LuGaPAs (Pmm2, #25) | PET-OMat-S (machine-learned potential) (remark: without LO-TO splitting) | ω_max(Γ): 298 cm⁻¹
Ba2SnZrO6 (P4/mmm, #123) | SevenNet-l3i5 (machine-learned potential) (remark: without LO-TO splitting) | ω_max(Γ): 672 cm⁻¹
LaYLu2O6 (P-3m1) | MACE-MPA-0 (machine-learned potential) (remark: without LO-TO splitting) | ω_max(Γ): 591 cm⁻¹
PbZnSeTe (R3m, #160) | DFT (PBE) (remark: without LO-TO splitting) | ω_max(Γ): 185 cm⁻¹
CoPtNi2Si4 (Pm, #6) | GFN1-xTB (tight binding) (remark: doubtful: it relaxed to a cell whose proportions differ from the given one's by over 8%; without LO-TO splitting) | ω_max(Γ): 356 cm⁻¹
Sn2NCl (P-4m2, #115) | DFT (PBEsol) (remark: without LO-TO splitting) | ω_max(Γ): 437 cm⁻¹
TaNb2VO10 (Pm, #6) | PET-OMat-S+D3(BJ) (machine-learned potential) (remark: without LO-TO splitting) | ω_max(Γ): 974 cm⁻¹
tetragonal BaCu2S2, uniaxially strained by +1% along [100] | DFT (PBEsol) (remark: without LO-TO splitting) | ω_max(Γ): 299 cm⁻¹
InAlPSb (Pmm2, #25) | PET-OMat-S (machine-learned potential) (remark: without LO-TO splitting) | ω_max(Γ): 352 cm⁻¹
InBPAs (R3m) | PET-OMat-S (machine-learned potential) (remark: without LO-TO splitting) | ω_max(Γ): 692 cm⁻¹
TiMoNi4 (F-43m, #216) | PET-OMat-S (machine-learned potential) (remark: without LO-TO splitting) | ω_max(Γ): 408 cm⁻¹
titanium orthosilicate (TiSiO4) (I4_1md, #109) | MACE-MPA-0 (machine-learned potential) (remark: without LO-TO splitting) | ω_max(Γ): 859 cm⁻¹